compound	case	functional	remark	net Mo growth per cycle (400 °C) [atoms/nm²]
two-step thermal ALD of Mo on Mo(110) (first CpMo(CO)2(NO), then H₂)	doses: 10 Pa for 2 s then 100 Pa for 10 s, with 5 s purges	a mean-field microkinetic model on r2SCAN+rVV10//rev-vdW-DF2 (worse than guessing on published processes)	this model missed its lab check; the model has no sink for the precursor's carbon, so any that stays limits growth; no growth of Mo, with solid MoC favoured; that may be false, as this functional puts deposition too far uphill; not yet steady	0.036